DFT results

C5H12N2O [C2/c] / r2SCAN+rVV10 / m*h (15° off [10−1]): 1.7 m₀ / hole effective mass along b: 7.5 m₀ / m*h (12° off [101]): 10 m₀
Ca2Te6Tl3U [C2/m] / r2SCAN+rVV10 / hole effective mass at 7° from the c* axis: 0.59 m₀ / hole effective mass along b: 0.61 m₀ / hole effective mass at 7 degrees from the crystallographic a direction: 1.2 m₀
C6H18I4N2Pb [P21/c] / r2SCAN+rVV10 / c-axis hole mass mh,c: 0.46 m₀ / hole effective mass along b: 0.46 m₀ / hole effective mass along a*: 32 m₀
K2MgSe6Zr2 [C2/m] / r2SCAN+rVV10 / hole effective mass along b: 0.41 m₀ / a-axis hole mass mh,a: 0.45 m₀ / hole effective mass perpendicular to the ab plane: 12 m₀